Calculated properties

At the DFT (r2SCAN) level, ordered Ge0.75Si0.25O2 (#65) (biaxial ε∥ = +0.5%, (100) plane) shows a computed bandgap energy of 2.97 eV.